Calculated properties

AlNaSe2 [C2/c], antimony-on-selenium substitution (SbSe), 1 in 16 / DFT-r2SCAN / net spin magnetization integrated over the cell: 0.999 μ_B / highest spin moment of any atom: 0.303 μ_B
Zn2Ti3O8 [C2/m], neutral Ti vacancy (site 1 of 2), 26-atom cell / r2SCAN+D3(BJ) / net spin magnetization integrated over the cell: 4 μ_B / highest spin moment of any atom: 0.597 μ_B
Bi2Sr2O5 [P2_1/m], zirconium-on-bismuth substitution (ZrBi) (site 1 of 2), 1 in 8 / DFT-r2SCAN (remark: doubtful) / net spin magnetization integrated over the cell: 0.334 μ_B / highest spin moment of any atom: 0.009 μ_B
scheelite-type MoCaO4, titanium-on-molybdenum substitution (TiMo), 1 in 8 / DFT-PBEsol / net spin magnetization integrated over the cell: 2 μ_B / highest spin moment of any atom: 0.339 μ_B
RbNiC2N2Br [I4/mmm], neutral Rb vacancy, 28-atom cell / DFT-PBEsol / net spin magnetization integrated over the cell: 3 μ_B / highest spin moment of any atom: 1.223 μ_B
Al3Ga3ScN7 [Cm], zinc-on-aluminum substitution (ZnAl) (site 2 of 3), 1 in 9 / DFT-r2SCAN / net spin magnetization integrated over the cell: 1 μ_B / highest spin moment of any atom: 0.321 μ_B
LiZnCl3 [Cmc21], Ga substituting for Zn, 1 in 6 / rVV10 / net spin magnetization integrated over the cell: 1 μ_B / highest spin moment of any atom: 0.289 μ_B
SnMnS4, neutral manganese vacancy defect (VMn) in a sheet, 36-atom cell / DFT (LDA) (remark: doubtful: the moment doesn't fit the electron count, so bands are partly filled on this k-mesh) / net spin magnetization integrated over the cell: 11.92 μ_B / highest spin moment of any atom: 3.040 μ_B
β-GaS, ruthenium-on-gallium substitution (RuGa), 1 in 16 / r2SCAN+D3(BJ) (remark: doubtful: the moment doesn't fit the electron count, so bands are partly filled on this k-mesh) / net spin magnetization integrated over the cell: 0.876 μ_B / highest spin moment of any atom: 0.536 μ_B
ilmenite-type SnCaO3, niobium-on-tin substitution (NbSn), 1 in 8 / mBEEF / net spin magnetization integrated over the cell: 1 μ_B / highest spin moment of any atom: 0.689 μ_B
Al2InBN4 [P-42m], titanium-on-indium substitution (TiIn), 1 in 8 / DFT-HSE06 / net spin magnetization integrated over the cell: 1 μ_B / highest spin moment of any atom: 0.079 μ_B
Sn2TiS2Se4 [P-3m1], scandium-on-titanium substitution (ScTi), 1 in 4 / rMS-RPBEl (remark: doubtful: the moment doesn't fit the electron count, so bands are partly filled on this k-mesh) / net spin magnetization integrated over the cell: 0.556 μ_B / highest spin moment of any atom: 0.049 μ_B
In7P3As4 [R3m], neutral In vacancy (site 4 of 7), 42-atom cell / DFT-PBEsol (remark: doubtful: the moment doesn't fit the electron count, so bands are partly filled on this k-mesh) / net spin magnetization integrated over the cell: 0.700 μ_B / highest spin moment of any atom: 0.107 μ_B
coloradoite (HgTe), iron-on-mercury substitution (FeHg), 1 in 16 / r2SCAN50 / net spin magnetization integrated over the cell: 6 μ_B / highest spin moment of any atom: 4.032 μ_B
AlMn4Hf [F-43m], neutral hafnium vacancy defect (VHf), 24-atom cell / DFT-r2SCAN (remark: doubtful) / net spin magnetization integrated over the cell: 18.95 μ_B
GaIn7Se5S3 [P3m1], antimony-on-sulfur substitution (SbS) (site 3 of 3), 1 in 12 / rVV10 (remark: doubtful: the moment doesn't fit the electron count, so bands are partly filled on this k-mesh) / net spin magnetization integrated over the cell: 0.810 μ_B / highest spin moment of any atom: 0.137 μ_B
ordered In0.6Ga0.4P [C2], neutral indium vacancy defect (VIn) (site 2 of 2), 30-atom cell / DFT-r2SCAN (remark: doubtful: the moment doesn't fit the electron count, so bands are partly filled on this k-mesh) / net spin magnetization integrated over the cell: 2.884 μ_B / highest spin moment of any atom: 0.422 μ_B
Cd6STe5 [P3m1], Bi substituting for Te (site 1 of 5), 1 in 15 / DFT-HSE06 (remark: doubtful: the k-mesh, or the interpolation on it, may be too coarse) / net spin magnetization integrated over the cell: 0.000 μ_B / highest spin moment of any atom: 0.000 μ_B
orthorhombic ZrCaO3 [Pnma], ruthenium-on-zirconium substitution (RuZr), 1 in 8 / r2SCAN+D3(BJ)-ATM / net spin magnetization integrated over the cell: 2 μ_B / highest spin moment of any atom: 1.266 μ_B
Sn3VS8 [R-3m], neutral copper interstitial defect (Cu_i), 24-atom cell / HSE12s / net spin magnetization integrated over the cell: 3.008 μ_B / highest spin moment of any atom: 1.829 μ_B
VTi2O6 [P4_2/mnm], neutral titanium vacancy defect (Va_Ti), 36-atom cell / DFT-PBEsol / net spin magnetization integrated over the cell: 0.000 μ_B / highest spin moment of any atom: 0.000 μ_B
gahnite (Al2ZnO4), niobium-on-zinc substitution (NbZn), 1 in 8 / EV93 (remark: doubtful: the moment doesn't fit the electron count, so bands are partly filled on this k-mesh) / net spin magnetization integrated over the cell: 2.492 μ_B / highest spin moment of any atom: 1.849 μ_B
AlIn5N5As [P3m1], neutral indium vacancy defect (VIn) (site 4 of 5), 36-atom cell / HISS (remark: doubtful: a label or description may not fit the structure that was computed) / net spin magnetization integrated over the cell: 1 μ_B / highest spin moment of any atom: 0.154 μ_B
K4Na2AsBi [P-6m2], tin-on-bismuth substitution (SnBi), 1 in 4 / PBEsol+SOC (remark: doubtful: the moment doesn't fit the electron count, so bands are partly filled on this k-mesh) / net spin magnetization integrated over the cell: 0.674 μ_B / highest spin moment of any atom: 0.178 μ_B / magnitude of the largest atomic orbital magnetic moment: 0.030 μ_B
Pt2VSe4Te2 [C2/m], sulfur-on-tellurium substitution (S_Te), 1 in 6 / HSEsol / net spin magnetization integrated over the cell: 3.557 μ_B / highest spin moment of any atom: 1.871 μ_B
SnNiF6 [R-3], platinum-on-tin substitution (PtSn), 1 in 4 / r2SCAN+rVV10 / net spin magnetization integrated over the cell: 8 μ_B / highest spin moment of any atom: 1.768 μ_B
orthorhombic InLaO3, calcium-on-lanthanum substitution (CaLa), 1 in 8 / DFT-r2SCAN (remark: doubtful: the moment doesn't fit the electron count, so bands are partly filled on this k-mesh) / net spin magnetization integrated over the cell: 0.728 μ_B / highest spin moment of any atom: 0.042 μ_B
4H-SiC, manganese-on-silicon substitution (MnSi) (site 2 of 2), 1 in 16 / DFT-HSE06 / net spin magnetization integrated over the cell: 3 μ_B / highest spin moment of any atom: 3.359 μ_B
IrRuSrO6 [P312], neutral oxygen self-interstitial (O_i), 27-atom cell / DFT (LDA) / net spin magnetization integrated over the cell: 2.997 μ_B / highest spin moment of any atom: 0.912 μ_B
HFeO2 [P1], neutral oxygen self-interstitial (O_i), 32-atom cell / TASK / net spin magnetization integrated over the cell: 0.000 μ_B / highest spin moment of any atom: 4.191 μ_B
ZrSrGeO5 [C2/c], bismuth-on-zirconium substitution (BiZr), 1 in 4 / DFT (LDA) / net spin magnetization integrated over the cell: 0.995 μ_B / highest spin moment of any atom: 0.180 μ_B
Rh5VMg2B2 [P4/mbm], titanium-on-vanadium substitution (Ti_V), 1 in 4 / r2SCAN+rVV10 (remark: doubtful) / net spin magnetization integrated over the cell: 1.257 μ_B